Computed values

r²SCAN run on HfTiCSe (space group P-6m2) finished: unscreened plasma energy of free electrons = 2.71 eV, least unscreened plasma energy over polarisations = 2.20 eV, lowest plasmon = 8.76 eV, sunlight absorbed by an opaque piece = 49 %, daylight through a 10 nm film = 42 %, width of hyperbolic range = 0.00 eV
r²SCAN run on BaRhGa2 (space group Pmmn) finished: formation energy = -0.61 eV per atom
r²SCAN run on Na2PtSe3 (space group C2/m) finished: energy above hull = 30 meV/atom, cohesive energy = 3.40 eV/atom, density = 5.97 g/cm³, formation energy with spin-orbit coupling = -0.829 eV/atom
r²SCAN run on BaSrIn6 (space group P-6m2) finished: interband ε2 (0.5 eV) = 71, interband ε2 (0.75 eV) = 45, interband ε2 (1 eV) = 40, interband ε2 (1.25 eV) = 28, interband ε2 (1.5 eV) = 33, interband ε2 (2 eV) = 15